Simulation summary

| formula | symmetry | method | result |
|---|---|---|---|
| TaNbCu3Ru3 | P4mm | GGA-PBEsol | density of states within about 0.2 eV of the Fermi energy 0.741 states/eV per atom; shear modulus (VRH average) 83.96 GPa; Hill Young's modulus EH 223.5 GPa; single-crystal elastic constant C11 301.8 GPa; single-crystal elastic constant C12 182.7 GPa; single-crystal elastic constant C13 188.1 GPa |
| Pt5SiP | P4/mmm | r²SCAN | density of states within about 0.2 eV of the Fermi energy 0.388 states/eV per atom |